DFT results

DFT (PBEsol) predicts that ordered AcZn0.5Hg0.5 (Fm-3m, No. 225) has a density of electronic states g(E) within roughly 0.2 eV on either side of the Fermi level of 1.024 states/eV per atom, a Hill shear modulus of 22.24 GPa, a Hill-averaged Young's modulus of 58.05 GPa, an elastic tensor component C11 of 70.54 GPa, an elastic tensor component C12 of 39.12 GPa and an elastic tensor component C44 of 28.08 GPa. rSCAN predicts that TiN (titanium mononitride) (Fm-3m, No. 225) (with the lattice vectors of ScN) has a density of electronic states g(E) within roughly 0.2 eV on either side of the Fermi level of 0.529 states/eV per atom, an average band velocity magnitude at E_F of 5.932 10⁵ m/s and a largest atomic spin magnetic moment of 0.000 μB. DFT (PBE) predicts that Al4AuGe2Nd (R-3m, No. 166) (remark: doubtful) has a density of electronic states g(E) within roughly 0.2 eV on either side of the Fermi level of 0.602 states/eV per atom. revPBE gives Ni3Pd (C2/m, No. 12) (uniaxial [001] strain of +0.8%) a density of electronic states g(E) within roughly 0.2 eV on either side of the Fermi level of 1.675 states/eV per atom, a near-E_F spin polarization of -80.33 % and a largest atomic spin magnetic moment of 0.747 μB. rev-vdW-DF2 gives C3Pb3Si2 (P3m1, No. 156) (with the lattice vectors of Ge3Si2C3) a density of electronic states g(E) within roughly 0.2 eV on either side of the Fermi level of 0.158 states/eV per atom. DFT (PBEsol) gives CoNiSi2 (Pmm2, No. 25) (uniaxial [001] strain of -1.5%) a density of electronic states g(E) within roughly 0.2 eV on either side of the Fermi level of 0.404 states/eV per atom, an average band velocity magnitude at E_F of 3.702 10⁵ m/s, a near-E_F spin polarization of -22.45 %, a largest atomic spin magnetic moment of 0.274 μB, an E(ε) − E(0) of 2.860 meV/atom and a uniaxial stress (tension positive) of -5.494 GPa. DFT-LDA gives CoCu2Ni (Pmm2, No. 25) (+1.5% [001] uniaxial strain, lateral dimensions fixed) a density of electronic states g(E) within roughly 0.2 eV on either side of the Fermi level of 1.120 states/eV per atom, an average band velocity magnitude at E_F of 2.379 10⁵ m/s, a near-E_F spin polarization of -64.59 % and a largest atomic spin magnetic moment of 1.661 μB. r2SCAN meta-GGA gives Mo3Sb2 (R-3m, No. 166) a density of electronic states g(E) within roughly 0.2 eV on either side of the Fermi level of 0.653 states/eV per atom. WC gives CoGe2Ni3Si2 (Pm, No. 6) (+1.5% [001] uniaxial strain, lateral dimensions fixed) a density of electronic states g(E) within roughly 0.2 eV on either side of the Fermi level of 0.318 states/eV per atom. r2SCAN meta-GGA predicts that RuCoAl2 (P4/mmm) has a density of electronic states g(E) within roughly 0.2 eV on either side of the Fermi level of 0.467 states/eV per atom and an average band velocity magnitude at E_F of 4.574 10⁵ m/s. GFN1-xTB (tight binding) predicts that a 2D slab of NbS2 (niobium disulphide) has a density of electronic states g(E) within roughly 0.2 eV on either side of the Fermi level of 1.478 states/eV per atom. DFT-LDA predicts that Co3Fe (Pm-3m, No. 221) has a density of electronic states g(E) within roughly 0.2 eV on either side of the Fermi level of 1.228 states/eV per atom, an average band velocity magnitude at E_F of 2.972 10⁵ m/s, a near-E_F spin polarization of -52.14 % and a largest atomic spin magnetic moment of 2.485 μB. DFT (PBEsol) predicts that Al2NiPt (P21, No. 4) (+1.6% isotropic strain within the (010) plane) (remark: doubtful) has a density of electronic states g(E) within roughly 0.2 eV on either side of the Fermi level of 0.227 states/eV per atom. optB88-vdW predicts that MoS4Ta (P-6m2, No. 187) (-1.2% isotropic strain within the (0001) plane) has a density of electronic states g(E) within roughly 0.2 eV on either side of the Fermi level of 0.388 states/eV per atom. DFT-LDA predicts that Si4Ta2TiV (Pmm2, No. 25) (sheared by +6.75% between the [010] and [001] axes) has a density of electronic states g(E) within roughly 0.2 eV on either side of the Fermi level of 0.475 states/eV per atom, an E(ε) − E(0) of 27.51 meV/atom and a tangential stress of 8.924 GPa. r2SCAN meta-GGA predicts that MnNb (R-3m, No. 166) (sheared by +4.5% between the [1-100] and [0001] axes) has a density of electronic states g(E) within roughly 0.2 eV on either side of the Fermi level of 0.854 states/eV per atom, an average band velocity magnitude at E_F of 5.020 10⁵ m/s, an E(ε) − E(0) of 2.431 meV/atom and a tangential stress of 1.045 GPa.